Formula, Case, Theory, Remark, Result
Si(100)-(2×1):H with one H bonded to each Si of every dimer, "band of the bend of SiH bonded to three Si (mixed with the symmetric Si-C stretch of CH3 bonded to Si; 3 modes per cell) at the reacting site after the step Si-H* + SiMe3Cl → Si-SiMe3* + HCl, simulation cell of 1.2 nm²", r2SCAN+rVV10, the product may have lower forms, share of the named motion in the band 67 %
[Sb(OH)(H2O)4]2+ (solvent: water), "distorted tetragonal pyramidal, singlet", B3LYP-D4/C-PCM with no outer waters, -, highest harmonic wavenumber 3790 cm-1